| Crystal | Symmetry | Method | Mean atomic volume [Å³/atom] |
|---|---|---|---|
| Al5 Ga1 Te6 | Cm | r2SCAN+rVV10 | 31.2 |